Computed values

PBE predicts that BaSrTiRuO6 in P4mm, #99 (-1.5% biaxial strain parallel to (110)) has a density of states within about 0.2 eV of the Fermi level of 0.384 states/eV per atom, an energy relative to the unstrained cell of 6.341 meV/atom and a mean in-plane stress, positive in tension of -5.181 GPa.

PBE predicts that an ultrathin sheet of Fe2AsCl has a density of states within about 0.2 eV of the Fermi level of 0.425 states/eV per atom, a spin polarisation near the Fermi level of 47.75 % and a largest spin moment on one atom of 2.349 μB.

BLYP predicts that IrCoNiSi6 in I4mm, #107 has a density of states within about 0.2 eV of the Fermi level of 0.282 states/eV per atom.

PBE gives Ge in Ia-3, #206 (pressure: 2.5 GPa) a density of states within about 0.2 eV of the Fermi level of 0.200 states/eV per atom and an enthalpy relative to the R-3 structure of 1.110 meV/atom.